hydroxylated α-Al$_2$O$_3$(0001) surface bearing 15.3 bridging OH per nm², reaction O-H* + O-Al(NMe2)2* → (O)2Al(NMe2)* + HNMe2 (later ligand exchange; following O-H* + Al(NMe2)3 → O-Al(NMe2)2* + HNMe2; the grafted Al is bonded to one O and one OH of the surface), 1.37 nm² supercell | rev-vdW-DF2//r2SCAN+rVV10 (remark: not checked against measurements) | reaction energy ΔE with the products at infinite separation 0.42 eV | ΔE$_{rxn}$ to the separated products at the best site found -0.33 eV | reaction energy with the products still adsorbed -0.33 eV | E$_{des}$ of the gas-phase product 0.75 eV
dissociation of adsorbed Ni(CH$_2$CHCH$_2$)$_2$ into adsorbed Ni(CH$_2$CHCH$_2$)(CH$_2$CCH$_2$) and adsorbed H on Ni-terminated δ-Ni$_2$Si(100), axes ordered b < a < c, at a SiCl precoverage of 8.6 nm⁻², surface cell area 1.05 nm² | harmonic transition-state theory on RPBE//rev-vdW-DF2 (remark: the layer has a lower arrangement that the search missed; the surface itself rearranges; the layer rearranges into a higher form than its reference, and a lower one may exist; the barrier may be too low, as DFT didn't follow the whole path) | base-10 logarithm of the reaction probability per incident gas molecule at 300 °C, if not blocked by the layer -61.6
ordered Hf$_{0.5}$Zr$_{0.5}$O$_2$ (Pc, no. 7), $\mathrm{Sc_{Hf}}$–$\mathrm{Y_{Hf}}$ complex, 0 charge state, polar o-phase, Hf and Zr ordered on alternate (001) planes | r²SCAN (remark: such values missed their lab check) | defect-induced change in the 1s binding energy of one oxygen atom 3.9 Å from the center of the defect (initial-state model, relative to the perfect crystal) -0.25 eV | defect-induced change in the 1s binding energy of one oxygen atom 4.7 Å from the center of the defect (initial-state model, relative to the perfect crystal) 2.76 eV
h-BN (P63/mmc), Mg on B's site next to N on B's site, at the measured lattice, charge 0, C1 symmetry, atom: the defect's N, with 3 N as neighbours | r²SCAN | highest single-atom vibrational wavenumber with all other atoms frozen 1092 cm-1 | Einstein wavenumber along the intermediate principal axis (all other atoms fixed) 972 cm-1 | Einstein wavenumber along the softest principal axis (all other atoms fixed) 310 cm-1
cubic TiN (titanium nitride) (Fm$\bar{3}$m, no. 225), W randomly substituted for Ti, 12.0 defects per 100 lattice sites, i.e. 24% of the Ti sublattice | r2SCAN on PBEsol geometries | approx. Ti share of PDOS(E$_F$) 69 % | approx. N share of PDOS(E$_F$) 11 % | approx. W share of PDOS(E$_F$) 20 %
AlN (aluminum nitride), $\mathrm{Zn_{Al}}$–$\mathrm{V_{N}}$ complex, charge -1, spin 1/2, about Cs symmetry, nucleus: N with 4 Al at 1.88 to 1.90 Å, 3.72 Å from the atom with the most spin, mean of 2 alike | HSE | p-orbital spin population in the atom's PAW sphere 0.015 electrons
Zn$_2$SiO$_4$ in non-crystalline form, reaction Si-O + HCl → Si-Cl + H-O of one molecule with one Si-O bond, at one 1.63 Å bond picked for a low transition state, with the attacked Si bonded to 4 O, and the leaving O to 1 Si and 2 Zn at angles of 98° and 110° to the bond, before the molecule comes | r2SCAN+rVV10 (remark: a learned potential made the glass) | net charge on the attacked Si by Bader partitioning 3.22 e | Bader effective charge of the departing O atom -1.48 e
transition state of the gas-phase ligand exchange PtH2(CH3)Cp + SiH4 → PtH3Cp + SiH3CH3, reaction path with spin multiplicity 1 | ωB97X-D3(BJ) | length of the forming Si–C bond 2.43 Å | MBO(Si···C) for the bond being formed 0.47
hexagonal V$_2$AlC (vanadium aluminum carbide) (P6$_3$/mmc, no. 194), Zn diffusion by exchange with a vacancy, Al-site substitutional–vacancy pair, vacancy also on the Al site | r²SCAN (remark: this method missed its lab check) | activation energy for diffusion with a frozen-in vacancy concentration 0.89 eV
gaseous CF3COF, name: trifluoroacetyl fluoride | G0W0@ωB97X-D3(BJ)//ωB97X-D3(BJ) | IE of occupied level 1, numbered from the top with degenerate levels merged 13.2 eV | IE of occupied level 2, numbered from the top with degenerate levels merged 15.2 eV | IE of occupied level 3, numbered from the top with degenerate levels merged 15.6 eV | IE of occupied level 4, numbered from the top with degenerate levels merged 16.3 eV | IE of occupied level 5, numbered from the top with degenerate levels merged 16.9 eV | IE of occupied level 6, numbered from the top with degenerate levels merged 17.8 eV
amorphous In-Ga-Zn oxide (In:Ga:Zn = 3:2:1), In atom (bonded to 5 O; to 6 O without the defect; 2.70 Å from the defect) at an O vacancy holding one H (charge -1; as H on metal; the missing O was bonded to 4 In; nearest metals In at 1.9 Å, In at 2.1 Å, In at 2.4 Å, In at 2.9 Å and Ga at 3.5 Å) | r²SCAN (remark: such values missed their lab check, which had only other elements; a learned potential made the glass; it may ionize in a larger cell; metals trap two of the electrons, and in HSE06 such forms are almost never as stable as charge +1) | ¹¹⁵In nuclear quadrupole coupling constant (C_Q) 431 MHz | EFG asymmetry parameter η 0.12
Si$_3$H$_8$* + Br* → SiH$_3$SiH$_2$SiH$_2$* + HBr* at the Si-terminated (110) facet of Mo$_3$Si with 7.4 Br per nm² already preadsorbed, surface cell area 1.35 nm² | rev-vdW-DF2 (remark: this method missed its lab check on clean surfaces' barriers; it may split as it lands; the barrier may be too high, as the path starts above the reactants' lowest state; the layer rearranges into a higher form than its reference, and a lower one may exist) | E$_a$ relative to separately adsorbed reactants 2.11 eV
a-In–Ga–Zn–O with cation ratio In:Ga:Zn = 1:1:4, Ga atom (bonded to 4 O; 3.69 Å from the defect) at an O vacancy (charge 0; the missing O was bonded to 1 In and 2 Zn; nearest metals Zn at 1.6 Å, Zn at 1.7 Å, In at 1.8 Å, Zn at 2.8 Å and In at 3.0 Å) | r²SCAN (remark: not checked against measurements; a learned potential made the glass; with the core hole its sign may differ) | initial-state ΔBE(Ga 1s) vs. the Ga mean in the defect-free film -0.22 eV | change in the atom's initial-state Ga 1s binding energy on introducing the defect -0.26 eV
CH$_3$CHOH on the (0001) surface of ruthenium precovered with 2.9 PF$_3$ species per nm², surface cell area 1.02 nm² | r2SCAN+rVV10//rev-vdW-DF2 (remark: the same calculation in rev-vdW-DF2 missed its lab check on clean surfaces) | formation energy w.r.t. CH$_4$(g) + H$_2$O(g) + H$_2$(g) 1.21 eV | shift in adsorption energy vs. the clean surface (positive if weaker) -0.03 eV
clean wz-ZnO(10$\bar{1}$0) surface, ordered monolayer of the amine C4H11N (R-NH2 → RNH2*, R = butyl), areal density 4.47 nm⁻², 3-molecule supercell | rev-vdW-DF2 (remark: not checked against measurements) | ΔE$_{rxn}$ per molecule (vs uncoated surface + gas, negative if favourable) -1.53 eV | area-normalized reaction energy with respect to the uncoated substrate and the vapor (negative values favorable) -6.8 eV/nm²
tetragonal ZrSiO$_4$ (zirconium silicate) (I4$_1$/amd, no. 141), $\mathrm{La_{Zr}}$–$\mathrm{La_{Zr}}$ complex, charge +2, spin 2, about C2 symmetry, nucleus: O with 1 Si at 1.66 Å, 1 Zr at 2.15 Å and 1 La at 2.73 Å, 5.14 Å from the atom with the most spin, mean of 2 alike | PBEsol on HSE06 geometries (remark: the defect's images may have set the spin's place) | a$_{iso}$(¹⁷O) -8.93 MHz | anisotropic ¹⁷O hyperfine coupling constant b (A∥ = a + 2b) -13.8 MHz | ¹⁷O quadrupole coupling constant -4.94 MHz | net unpaired spin inside the atomic Voronoi polyhedron 0.365 electrons